Simulation summary

At the r²SCAN level, B₂CIr₂Th in I4/mmm shows a net spin moment of 0.0 μ_B/atom. According to PBE, BaLu₉ in P6̄m2 has a net spin moment of 0.0 μ_B/atom. At the PBE0 level, Cl₁₆Cu₄Ga₃Tl in C222 shows a net spin moment of 0.0 μ_B/atom. At the r²SCAN level, Y2CdSe4 in P2/c shows a net spin moment of 0.0 μ_B/atom. At the r2SCAN+rVV10 level, SiTe₆Zn₄ in P4̄2m shows a net spin moment of 0.0 μ_B/atom. At the r2SCAN+rVV10 level, BaKPtRa in P3m1 shows a net spin moment of 0.0 μ_B/atom. At the r2SCAN+rVV10 level, epsilon-titanium(II) hydride in I4/mmm shows a net spin moment of 0.0 μ_B/atom. At the r²SCAN level, InPd₂Sr₂ in C2/c shows a net spin moment of 0.0 μ_B/atom. According to r²SCAN, LaRh6GaGe3 in Amm2 has a net spin moment of 0.0 μ_B/atom. At the r²SCAN level, La2Ru2Pb in Cmmm (remark: the magnetic order is undecided) shows a net spin moment of 0.0 μ_B/atom. At the r²SCAN level, ordered W₀.₂₅Mo₁.₇₅N₃ in Cm shows a net spin moment of 0.0 μ_B/atom. At the r²SCAN level, double perovskite AgCs₂F₆In shows a net spin moment of 0.0 μ_B/atom. At the PBE level, LiAu3 in Pm-3m shows a net spin moment of 0.0 μ_B/atom. According to r2SCAN+rVV10, Ag₂HgS₄Sn in Pmn2₁ has a net spin moment of 0.0 μ_B/atom. According to r²SCAN, Pd₄S (tetrapalladium sulfide) in P4̄2₁c has a net spin moment of 0.0 μ_B/atom. At the r²SCAN level, La3CuGeSe7 in P63 shows a net spin moment of 0.0 μ_B/atom. According to PBEsol, PrNiGe in I41md (remark: 4f moments left out) has a net spin moment of 0.0 μ_B/atom. At the r²SCAN level, CaPt₃ in Pm3̄m shows a net spin moment of 0.0 μ_B/atom. According to r2SCAN+rVV10, BaZnO₂ (barium zinc oxide) in P3₁21 has a net spin moment of 0.0 μ_B/atom. At the r²SCAN level, Hg2GeO4 in Fddd shows a net spin moment of 0.0 μ_B/atom. At the r2SCAN+rVV10 level, MnCl₂ (manganous chloride) in Pmmn shows a net spin moment of 0.0 μ_B/atom. According to r²SCAN, AsSSeTa in R3̄m (remark: the magnetic order is undecided) has a net spin moment of 0.2 μ_B/atom. According to r²SCAN, BHfHg₂ in P3̄m1 has a net spin moment of 0.0 μ_B/atom. According to PBEsol, CaIrInH6 in F-43m has a net spin moment of 0.0 μ_B/atom.